[GGA-PBEsol] Si(111) with 100% of its topmost atoms present as Si–H (one H each), band of the antisymmetric Mo-O stretch of O bonded to Mo (one mode per cell) at the reacting site after the step Si-H* + MoO2Cl2 → Si-MoO2Cl* + HCl, in-plane cell area of 1.2 nm² (remark: the product may have lower forms): harmonic vibrational wavenumber ν̃ = 963 cm-1